DFT results

TlAg2InCl6 [R-3]
functional: PBEsol
incompressibility: 18 GPa

NaLiSnO3 [C2]
functional: r2SCAN
ΔEf: -1.86 eV atom⁻¹